Computed values

Cs2SrCdCl6 in Fm-3m, No. 225 (ε_biax = +0.8% in the (110) plane) was studied in HSE06, where its calculated band gap equals 5.51 eV.
PbB2ZrSO5 in P1, No. 1 was studied in AM05, where its calculated band gap equals 3.19 eV.
CaSiO2S in P4mm was studied in DD-RSH-CAM, where its calculated band gap equals 3.06 eV.
BiSb3SSeTe4 in Cm was studied in rVV10, where its calculated band gap equals 0.31 eV.